Simulation summary

At the DFT-HSE06 level, the B_Si–Hᵢ center in 4H-CSi in P6₃mc (4H polytype, charge -1, spin 1/2, on the hexagonal site of Si, about C3v symmetry, nucleus: C with 1 H at 1.09 Å and 3 Si at 1.85 Å, 2.8 Å from the atom with the most spin) shows an isotropic ¹³C hyperfine coupling a of 29.4 MHz, an axial ¹³C hyperfine coupling b (A∥ = a + 2b) of 3.35 MHz, a net spin on the atom (in its Voronoi cell) of 0.027 electrons, a net s spin on the atom (in its PAW sphere) of 0.004 electrons and a net p spin on the atom (in its PAW sphere) of 0.018 electrons.